Computed values

A neutral oxygen interstitial defect in Sn3BiTe4 (space group R-3m, No. 166) (32-atom host supercell) was studied in HISS, where its mean density of states in a window of roughly ±0.4 eV centred on E_F equals 0.306 states/eV per atom. A neutral copper interstitial defect in TlIrCrO6 (space group P312, No. 149) (27-atom host supercell) was studied in r2SCAN-L (remark: doubtful), where its mean density of states in a window of roughly ±0.4 eV centred on E_F equals 0.474 states/eV per atom, its spin polarisation near the Fermi level equals 62.11 %, its total spin moment m_s of the cell equals 1.001 μ_B and its maximum local spin moment equals 2.132 μ_B. Within PBEsol, Y substituting for Hf in HfCrSi (space group Pnma) (1 in 8) is found to have a mean density of states in a window of roughly ±0.4 eV centred on E_F of 0.657 states/eV per atom. Ca2Ir3AuGe4 (space group P-4m2, No. 115) was studied in rev-vdW-DF2, where its mean density of states in a window of roughly ±0.4 eV centred on E_F equals 0.555 states/eV per atom. A neutral nitrogen self-interstitial in Zr4InGeN2 (space group P-6m2, No. 187) (32-atom host supercell) was studied in vdW-DF-cx, where its mean density of states in a window of roughly ±0.4 eV centred on E_F equals 0.424 states/eV per atom. Within PBEsol, a neutral cobalt-on-iron antisite (site 3 of 3) in Fe3Co (space group I4/mmm, No. 139) (32-atom host supercell) is found to have a mean density of states in a window of roughly ±0.4 eV centred on E_F of 0.740 states/eV per atom, a spin polarisation near the Fermi level of 3.04 %, a total spin moment m_s of the cell of 72.38 μ_B and a maximum local spin moment of 2.638 μ_B. Within BEEF-vdW, Co2WSiGe (space group Cmcm, No. 63) is found to have a mean density of states in a window of roughly ±0.4 eV centred on E_F of 0.813 states/eV per atom, a polycrystalline shear modulus in the Voigt-Reuss-Hill approximation of 43.92 GPa, a modulus of elasticity (Hill average) of 123.0 GPa, a highest Γ-point phonon frequency of the simulation cell of 488.6 cm-1, a ν (Hill average) of 0.400 and a polycrystalline longitudinal sound velocity of 5.072 km/s. Sn substituting for Nb in TiNbCo6 (space group P-6m2) (1 in 6) was studied in HSE06, where its mean density of states in a window of roughly ±0.4 eV centred on E_F equals 0.593 states/eV per atom. Ir substituting for Pt (next to 3 Pt and 3 Te) in mitrofanovite Pt3Te4 (space group R-3m) (16.7% Ir) was studied in r2SCAN+rVV10, where its mean density of states in a window of roughly ±0.4 eV centred on E_F equals 0.363 states/eV per atom. Hafnium incorporated on the tantalum sublattice (next to 8 W) in Ta4W3Ir (space group Pmmm, No. 47) (12.5% Hf doping) was studied in PBEsol, where its mean density of states in a window of roughly ±0.4 eV centred on E_F equals 0.554 states/eV per atom. Within r2SCAN, Ni14GaAl (space group P4/mmm) is found to have a mean density of states in a window of roughly ±0.4 eV centred on E_F of 0.965 states/eV per atom, a spin polarisation near the Fermi level of -66.04 % and a maximum local spin moment of 0.899 μ_B. Within PBEsol, sulfur incorporated on the selenium sublattice (site 1 of 3) in Cr7Se8 (space group C2/m, No. 12) (site fraction 1/16) is found to have a mean density of states in a window of roughly ±0.4 eV centred on E_F of 0.637 states/eV per atom, a spin polarisation near the Fermi level of 4.31 %, a total spin moment m_s of the cell of 7.032 μ_B and a maximum local spin moment of 2.964 μ_B.